Computed values

crystal, space group, method, mixing energy relative to Zn and Mg in the P63/mmc structure [meV atom⁻¹]
Mg5Zn, P-62m, PET-OMat-S (machine-learned potential), -9.259